Simulation summary

When unstrained Mn4N (Pm-3m) is measured, the ordered moment is 0.9 μB (for Mn, face-centre site). According to r2SCAN+rVV10, ε-tetramanganese nitride (uniaxial strain ∥ [001]: +0.5%) has a density of electronic states g(E) within roughly 0.2 eV on either side of the Fermi level of 0.854 states/eV per atom, a degree of spin polarisation around EF of -63.44 %, a maximum local spin moment of 3.891 Bohr magnetons, a strain energy of 0.110 meV atom⁻¹ and a longitudinal stress in uniaxial tension (+) or compression (−) of 0.555 GPa.
According to WC, tetragonal FeLuNO in P4/mmm, no. 123 has a density of electronic states g(E) within roughly 0.2 eV on either side of the Fermi level of 0.677 states/eV per atom, a ⟨vF⟩ of 2.429 10⁵ m/s, a degree of spin polarisation around EF of -74.63 % and a maximum local spin moment of 3.389 Bohr magnetons.
At the r2SCAN level, LuCoIrGe2 in I-4m2 (-0.75% biaxial strain in the (001) plane) shows a density of electronic states g(E) within roughly 0.2 eV on either side of the Fermi level of 0.347 states/eV per atom, a strain energy of 1.597 meV atom⁻¹ and a half-trace of the in-plane stress tensor (compression negative) of -2.138 GPa.
According to PBEsol, orthorhombic Ru3Ta5 in Cmmm, no. 65 has a density of electronic states g(E) within roughly 0.2 eV on either side of the Fermi level of 0.630 states/eV per atom, a polycrystalline shear modulus in the Voigt-Reuss-Hill approximation of 101.7 GPa, a polycrystalline Young's modulus (Hill) of 269.8 GPa, a polycrystalline Poisson's ratio ν (Hill average) of 0.327, a polycrystalline longitudinal sound velocity of 5.006 km s⁻¹ and a transverse elastic wave velocity in the polycrystal of 2.538 km s⁻¹.
According to rVV10, orthorhombic Ca3Ni2O5 in Immm, no. 71 has a density of electronic states g(E) within roughly 0.2 eV on either side of the Fermi level of 0.389 states/eV per atom, a degree of spin polarisation around EF of -45.39 % and a maximum local spin moment of 0.234 Bohr magnetons.
At the LDA level, cubic Al2IrRh in Fm-3m, no. 225 shows a density of electronic states g(E) within roughly 0.2 eV on either side of the Fermi level of 0.325 states/eV per atom, a ⟨vF⟩ of 4.506 10⁵ m/s, a polycrystalline shear modulus in the Voigt-Reuss-Hill approximation of 101.9 GPa, a polycrystalline Young's modulus (Hill) of 268.0 GPa, a C11 of 334.7 GPa and a C12 of 195.3 GPa.
According to optB88-vdW, monoclinic HfTe4Ti in P2/m, no. 10 (at a pressure of 1.5 GPa) has a density of electronic states g(E) within roughly 0.2 eV on either side of the Fermi level of 0.379 states/eV per atom.
At the rMGGAC level, tetragonal AgBaHO in P4/nmm, no. 129 shows a density of electronic states g(E) within roughly 0.2 eV on either side of the Fermi level of 0.047 states/eV per atom.
At the PBEsol level, MnGa in Cmcm (+3.6% shear strain between [100] and [010]) shows a density of electronic states g(E) within roughly 0.2 eV on either side of the Fermi level of 0.551 states/eV per atom, a ⟨vF⟩ of 3.640 10⁵ m/s, a degree of spin polarisation around EF of -8.77 %, a maximum local spin moment of 2.520 Bohr magnetons, a strain energy of 0.024 meV atom⁻¹ and a shearing stress (τ) of -0.032 GPa.
At the PBEsol level, trigonal CaCu2Ga2Sc in P-3m1, no. 164 shows a density of electronic states g(E) within roughly 0.2 eV on either side of the Fermi level of 0.450 states/eV per atom, a polycrystalline shear modulus in the Voigt-Reuss-Hill approximation of 47.12 GPa, a polycrystalline Young's modulus (Hill) of 116.0 GPa, a C11 of 183.5 GPa, a C12 of 54.77 GPa and a C13 of 25.68 GPa.
According to HSE06, Ir2PtNi in I-4m2 (-0.75% biaxial strain in the (001) plane) has a density of electronic states g(E) within roughly 0.2 eV on either side of the Fermi level of 0.809 states/eV per atom, a ⟨vF⟩ of 4.680 10⁵ m/s, a strain energy of 2.477 meV atom⁻¹ and a half-trace of the in-plane stress tensor (compression negative) of -4.170 GPa.
At the r2SCAN+SOC level, orthorhombic Ir5Re in Cmmm, no. 65 (under biaxial strain of +1.5% in the (001) plane) shows a density of electronic states g(E) within roughly 0.2 eV on either side of the Fermi level of 0.769 states/eV per atom, a strain energy of 13.04 meV atom⁻¹ and a half-trace of the in-plane stress tensor (compression negative) of 9.450 GPa.